With DFT (r2SCAN), we obtain for the complex formed by a carbon atom occupying an oxygen lattice site and interstitial gallium in beta-Ga2O3 [C2/m, monoclinic] (remark: at or just beyond a band edge in HSE06) a (+/−) charge transition level above the VBM of 3.61 eV.